First-principles data

Calculations on La6CuAg [I4/mmm] with r²SCAN yield a cohesive energy of 3.90 eV/atom, a states at Fermi level of 0.95 per eV per atom, an unenhanced Sommerfeld coefficient of 17.92 mJ/(mol K²) and a density of 6.48 g/cm³. Calculations on BaIrSi [P4/nmm] with r2SCAN+rVV10 yield a cohesive energy of 5.69 eV/atom, a states at Fermi level of 0.44 per eV per atom and an unenhanced Sommerfeld coefficient of 3.12 mJ/(mol K²). With r²SCAN, we obtain for Sr4RhGe [C2/c] a cohesive energy of 3.13 eV/atom, a states at Fermi level of 0.29 per eV per atom and an unenhanced Sommerfeld coefficient of 4.08 mJ/(mol K²). Calculations on the calcium plutonium titanium nitride Ca₃Pu₂TiN₆ [Cm, No. 8] with r²SCAN yield a cohesive energy of 5.32 eV/atom and a density of 7.33 g/cm³.